Simulation summary

We ran vdW-DF2 on Nb₃Se₇TeW (P3m1) (under biaxial strain of +0.75% in the (0001) plane) and found that its calculated bandgap is 0.0 eV.
When La₄OS₅ (Cm) is calculated with HSE06@PBE, the calculated bandgap is 3.4 eV.
When CdK₄P₂ (R3̄m) (uniaxial strain ∥ [112̄0]: +1.6%, transverse dimensions constant) is calculated with PBEsol, the calculated bandgap is 0.8 eV.
We ran PBE on a 2D sheet of As₂Se₃ (+1.6% uniaxial strain along the shortest lattice vector) and found that its calculated bandgap is 1.7 eV.
When Mn3Pd (Pm-3m) is calculated with PBE (remark: not the ground state), the calculated bandgap is 0.0 eV.
We ran RPBE on FeIr₂NiTi₄ (R3̄m) and found that its calculated bandgap is 0.0 eV.
When NbO₆RuSr₂ (P4/mbm) is calculated with PBEsol, the calculated bandgap is 0.0 eV.
When ordered MoTe₀.₇₅S₁.₂₅ (Cm) ((100) in-plane biaxial strain of -1.5%, no out-of-plane cell relaxation) is calculated with PBE+D3(BJ), the calculated bandgap is 0.4 eV.
When In6ClBr5 (C2/m) is calculated with HSE06@PBE, the calculated bandgap is 1.5 eV.
When ordered NaCl₀.₇₅Br₀.₂₅ (P4/mmm) (in the Ag₄Cl₃Br lattice) is calculated with PBEsol, the calculated bandgap is 3.3 eV.
When H₄Li₄V (I4/m) is calculated with r2SCAN (remark: not the ground state), the calculated bandgap is 0.5 eV.
We ran r2SCAN on ordered WS₀.₅Se₁.₅ (P3m1) and found that its calculated bandgap is 0.9 eV.